Compound	Space group	Case	Method	Result
V4CoNi4	I4/mmm	-	DFT (PBEsol)	density of electronic states g(E) within roughly 0.4 eV on either side of the Fermi level 1.262 states/eV per atom; excess enthalpy over a mechanical mixture of I4/mmm V4Co5 and I4/mmm V4Ni5 20.67 meV atom⁻¹
MgY2	P4/mmm, No. 123	La at the Y position (13-fold site), 1 in 16	optPBE-vdW	density of electronic states g(E) within roughly 0.4 eV on either side of the Fermi level 1.264 states/eV per atom
CaInGe	P63/mmc, No. 194	Ta at the Ca position (next to 6 Ge), 1 in 12	hybrid DFT (HSE06)	density of electronic states g(E) within roughly 0.4 eV on either side of the Fermi level 0.240 states/eV per atom
Ca6GaAu7	P1	far pair	HSE03	density of electronic states g(E) within roughly 0.4 eV on either side of the Fermi level 0.421 states/eV per atom